Calculated properties

CsRb3Pd2H8 (space group P-4) was studied in SOGGA (remark: doubtful: it includes the strain energy of another functional's geometry), where its mixing energy relative to Cs2PdH4 and Rb2PdH4 in the P42/mnm structure equals 2.208 meV/atom.